DFT results

Li$_2$PbGeSe$_3$S (Cm) by DFT (PBEsol) -> bulk modulus 34 GPa